Simulation summary

La2GaSi2Ge (space group P-6m2, no. 187), fixed La2GaAl2Ge cell by HSEsol+SOC => computed band gap 0.00 eV